Calculated properties

| Crystal | Symmetry | Method | Theoretical density [g/cm^3] | E_coh [eV atom⁻¹] |
|---|---|---|---|---|
| Ba2ZrS4 | I4/mmm | r2SCAN+rVV10 | 4.23 | 5.50 |